Calculated properties

Rh2B (space group P4_2/mnm) | HSE06 | V/N: 12.1 Å^3/atom
Li3LaSb2 (space group P-3m1) | r²SCAN | V/N: 23.2 Å^3/atom
CoAuO2 (space group P6_3/mmc) | r²SCAN+U | V/N: 11.0 Å^3/atom
Cd8SbAsP2I4 (space group C2) | r²SCAN+rVV10 | V/N: 35.1 Å^3/atom